Compound	Symmetry	Method	Result
CeLa2O5	Pbam	r²SCAN	heat of formation -3.7 eV/atom
O6PbPt2	C2/c	r²SCAN	calculated bandgap 1.1 eV
Be2CuPt	Cmme	r²SCAN	D_calc 10.75 g cm⁻³; energy relative to the most stable decomposition products 40 meV per atom; cohesive energy 4.74 eV/atom; DOS at E_F 0.32 per eV per atom
NaSSbSe	Cc	r²SCAN	volume 27 Å^3/atom